crystal; symmetry; functional; net magnetic moment μ [μB per atom]
RbLuO2; R-3m; r2SCAN+rVV10; 0.0
Li2YbO2; P-3m1; r2SCAN meta-GGA; 0.0